Computed values

Within r²SCAN, La3IrPt in C2/m, no. 12 is found to have a free-carrier plasma frequency of 2.51 eV, a √⟨v_F²⟩ of 3.41 ×10⁵ m/s, a resistivity–mean free path product (ρλ) of 28.1 ×10⁻¹⁶ Ω m², a minimum plasma frequency of 2.31 eV, a max. plasma freq. of 2.73 eV and a figure of merit ρλ along the optimal transport axis of 24.9 ×10⁻¹⁶ Ω m². Within r²SCAN, RhTi3Te6 in R-3, no. 148 is found to have a free-carrier plasma frequency of 2.29 eV, a √⟨v_F²⟩ of 2.91 ×10⁵ m/s, a resistivity–mean free path product (ρλ) of 29.0 ×10⁻¹⁶ Ω m², a minimum plasma frequency of 2.14 eV, a max. plasma freq. of 2.37 eV and a figure of merit ρλ along the optimal transport axis of 27.5 ×10⁻¹⁶ Ω m². Within r²SCAN, Ce2Mo2C3 in C2/m, no. 12 is found to have a free-carrier plasma frequency of 2.25 eV, a √⟨v_F²⟩ of 2.17 ×10⁵ m/s, a resistivity–mean free path product (ρλ) of 22.9 ×10⁻¹⁶ Ω m², a minimum plasma frequency of 1.80 eV, a max. plasma freq. of 2.85 eV and a figure of merit ρλ along the optimal transport axis of 16.8 ×10⁻¹⁶ Ω m². Within r²SCAN, MnNi14Ga in Amm2, no. 38 is found to have a free-carrier plasma frequency of 4.73 eV, a √⟨v_F²⟩ of 3.08 ×10⁵ m/s, a resistivity–mean free path product (ρλ) of 9.08 ×10⁻¹⁶ Ω m², a minimum plasma frequency of 4.38 eV, a max. plasma freq. of 5.11 eV and a figure of merit ρλ along the optimal transport axis of 6.97 ×10⁻¹⁶ Ω m². CaRh4As2 in P42/mnm, no. 136 was studied in r²SCAN, where its free-carrier plasma frequency equals 4.06 eV, its √⟨v_F²⟩ equals 4.54 ×10⁵ m/s, its resistivity–mean free path product (ρλ) equals 14.1 ×10⁻¹⁶ Ω m², its minimum plasma frequency equals 3.00 eV, its max. plasma freq. equals 5.62 eV and its figure of merit ρλ along the optimal transport axis equals 7.41 ×10⁻¹⁶ Ω m². Within r²SCAN, AgSi23 in Pm-3n, no. 223 is found to have a free-carrier plasma frequency of 1.78 eV, a √⟨v_F²⟩ of 5.27 ×10⁵ m/s and a resistivity–mean free path product (ρλ) of 82.2 ×10⁻¹⁶ Ω m². SrCuAu4Al2 in R-3m, no. 166 was studied in r²SCAN, where its free-carrier plasma frequency equals 5.64 eV, its √⟨v_F²⟩ equals 8.31 ×10⁵ m/s, its resistivity–mean free path product (ρλ) equals 13.8 ×10⁻¹⁶ Ω m², its minimum plasma frequency equals 2.88 eV, its max. plasma freq. equals 6.61 eV and its figure of merit ρλ along the optimal transport axis equals 10.6 ×10⁻¹⁶ Ω m². ScHf4Zn5 in P4/mmm, no. 123 was studied in r²SCAN, where its free-carrier plasma frequency equals 2.75 eV, its √⟨v_F²⟩ equals 3.36 ×10⁵ m/s, its resistivity–mean free path product (ρλ) equals 25.3 ×10⁻¹⁶ Ω m², its minimum plasma frequency equals 2.23 eV, its max. plasma freq. equals 2.97 eV and its figure of merit ρλ along the optimal transport axis equals 21.3 ×10⁻¹⁶ Ω m². NbW2B4 in Immm, no. 71 was studied in r²SCAN, where its free-carrier plasma frequency equals 6.20 eV, its √⟨v_F²⟩ equals 6.91 ×10⁵ m/s, its resistivity–mean free path product (ρλ) equals 9.40 ×10⁻¹⁶ Ω m², its minimum plasma frequency equals 5.82 eV, its max. plasma freq. equals 6.45 eV and its figure of merit ρλ along the optimal transport axis equals 8.79 ×10⁻¹⁶ Ω m². Within r2SCAN+rVV10, BaSn2Bi in Cmcm, no. 63 is found to have a free-carrier plasma frequency of 3.47 eV, a √⟨v_F²⟩ of 7.07 ×10⁵ m/s, a resistivity–mean free path product (ρλ) of 30.5 ×10⁻¹⁶ Ω m², a minimum plasma frequency of 2.37 eV, a max. plasma freq. of 4.66 eV and a figure of merit ρλ along the optimal transport axis of 18.3 ×10⁻¹⁶ Ω m². Sr2PtP3 in Fmmm, no. 69 was studied in r²SCAN, where its free-carrier plasma frequency equals 3.17 eV, its √⟨v_F²⟩ equals 5.02 ×10⁵ m/s, its resistivity–mean free path product (ρλ) equals 27.7 ×10⁻¹⁶ Ω m², its minimum plasma frequency equals 1.61 eV, its max. plasma freq. equals 4.62 eV and its figure of merit ρλ along the optimal transport axis equals 14.4 ×10⁻¹⁶ Ω m². Zr2Co2Ir2ZnIn in P-4m2 was studied in r²SCAN, where its free-carrier plasma frequency equals 3.75 eV, its √⟨v_F²⟩ equals 5.62 ×10⁵ m/s, its resistivity–mean free path product (ρλ) equals 20.4 ×10⁻¹⁶ Ω m², its minimum plasma frequency equals 3.48 eV, its max. plasma freq. equals 3.87 eV and its figure of merit ρλ along the optimal transport axis equals 20.0 ×10⁻¹⁶ Ω m². Within r²SCAN, Ca3Mg2 in Fdd2, no. 43 is found to have a free-carrier plasma frequency of 3.86 eV, a √⟨v_F²⟩ of 4.67 ×10⁵ m/s, a resistivity–mean free path product (ρλ) of 16.4 ×10⁻¹⁶ Ω m², a minimum plasma frequency of 3.66 eV, a max. plasma freq. of 4.06 eV and a figure of merit ρλ along the optimal transport axis of 15.1 ×10⁻¹⁶ Ω m². Y2Pt4SnGe3 in P-4m2, no. 115 was studied in r²SCAN, where its free-carrier plasma frequency equals 4.64 eV, its √⟨v_F²⟩ equals 4.98 ×10⁵ m/s, its resistivity–mean free path product (ρλ) equals 12.3 ×10⁻¹⁶ Ω m², its minimum plasma frequency equals 4.53 eV, its max. plasma freq. equals 4.70 eV and its figure of merit ρλ along the optimal transport axis equals 11.2 ×10⁻¹⁶ Ω m². TiMnAs in Pnma, no. 62 was studied in r²SCAN, where its free-carrier plasma frequency equals 1.84 eV, its √⟨v_F²⟩ equals 2.73 ×10⁵ m/s, its resistivity–mean free path product (ρλ) equals 41.8 ×10⁻¹⁶ Ω m², its minimum plasma frequency equals 1.68 eV, its max. plasma freq. equals 1.95 eV and its figure of merit ρλ along the optimal transport axis equals 36.2 ×10⁻¹⁶ Ω m². Within r²SCAN, Ba5Ga5Bi in P-6m2, no. 187 is found to have a free-carrier plasma frequency of 1.23 eV, a √⟨v_F²⟩ of 2.86 ×10⁵ m/s, a resistivity–mean free path product (ρλ) of 97.5 ×10⁻¹⁶ Ω m², a minimum plasma frequency of 1.11 eV, a max. plasma freq. of 1.28 eV and a figure of merit ρλ along the optimal transport axis of 92.9 ×10⁻¹⁶ Ω m².